DFT results

MS2 predicts that the (010) surface of SnGe3Te4 (space group Cm) (4.2 Å film) (remark: doubtful: it includes the strain energy of another functional's geometry) has a surface formation energy of 0.27 J m⁻².
PBEsol predicts that the (010) NbTiSi₄ surface (space group #38) (d_slab = 5.3 Å) has a surface formation energy of 2.19 J m⁻².
SCAN predicts that the (001) surface of CsSi (space group Cmcm) (11.7 Å film) (remark: doubtful: it includes the strain energy of another functional's geometry) has a surface formation energy of 0.28 J m⁻².
PBE gives the (11-20) surface of MgCdSe2 (space group R3m) (8.6 Å film) a surface formation energy of 0.34 J m⁻².
PBE+D3(BJ) predicts that the (010) AlAgSSe surface (space group #9) (d_slab = 8.3 Å) (remark: doubtful: it includes the strain energy of another functional's geometry) has a surface formation energy of 0.59 J m⁻².
r2SCAN predicts that the (001) RuTiSi surface (space group #62) (d_slab = 3.6 Å) (remark: doubtful: it includes the strain energy of another functional's geometry) has a surface formation energy of 2.45 J m⁻².
LDA gives the (001) HfGa2-type Al₂Ti surface (d_slab = 12.1 Å) (remark: doubtful: it includes the strain energy of another functional's geometry) a surface formation energy of 1.84 J m⁻².
MACE-MPA-0 (machine-learned potential) predicts that the (100) Ru₂Si surface (space group #62) (d_slab = 7.9 Å) has a surface formation energy of 2.41 J m⁻².
PBEsol gives the (100) surface of MgNiF4 (space group Cmmm) (9.9 Å film) (remark: doubtful: it includes the strain energy of another functional's geometry) a surface formation energy of 0.72 J m⁻².
r²SCAN+rVV10 predicts that the (110) NiBe surface (space group #221) (d_slab = 9.1 Å) has a surface formation energy of 2.80 J m⁻².
PET-OMAD-S (machine-learned potential) predicts that the (100) surface of Cd4ZnS3Se2 (space group Imm2) (4.1 Å film) has a surface formation energy of 0.32 J m⁻².
PBEsol predicts that the (10-11) SiC₂ surface (space group #164) (d_slab = 11.9 Å) has a surface formation energy of 2.14 J m⁻².
PET-OMAD-S (machine-learned potential) predicts that the (110) Au surface (space group #225) (d_slab = 17.2 Å) has a surface formation energy of 1.22 J m⁻². Experiment gives Au (fcc, Fm-3m) a mean surface energy of 1.4 J/m².
revPBE gives the (100) MoW surface (space group #65) (d_slab = 9.4 Å) (remark: doubtful: it includes the strain energy of another functional's geometry) a surface formation energy of 3.46 J m⁻².
rigid-ion Morse (force field) gives the (100) Zn₂Mg₃O₅ surface (space group #12) (d_slab = 8.7 Å) a surface formation energy of 2.78 J m⁻².
MEAM (force field) predicts that the (110) surface of fcc Ir (space group Fm-3m) (16.3 Å film) has a surface formation energy of 3.06 J m⁻².